At the SevenNet-0 (machine-learned potential) level, Be3HgSe4 (P-43m) shows a modulus of rigidity (Hill average) of 24.82 GPa, a VRH-averaged elastic modulus E of 66.32 GPa, a second-order elastic constant C11 of 95.56 GPa, a second-order elastic constant C12 of 53.27 GPa, a second-order elastic constant C44 of 27.63 GPa and an isotropic Poisson ratio (VRH) of 0.336. At the PET-OMat-S (machine-learned potential) level, rhombohedral Co2Pt5Ir3Si5 (No. 160) shows a lowest zone-center optical phonon frequency (negative if imaginary) of 15.21 cm-1. According to SevenNet-0 (machine-learned potential), Ca5Au4In (P4/mmm) has a lowest zone-center optical phonon frequency (negative if imaginary) of 25.78 cm-1. According to mBEEF, orthorhombic TaNi3 (+2% uniaxial strain along [100]) has a mean density of states in a window of roughly ±0.2 eV centred on EF of 0.598 states/eV per atom.